## tetrataenite (FeNi)
vdW-DF-cx results
formation energy: -0.06 eV/atom